1. ordered HfSe1.5Te0.5 in Pm: MACE-MPA-0+D3(BJ) (machine-learned potential) ΔE vs. P21/m order -0.997 meV per atom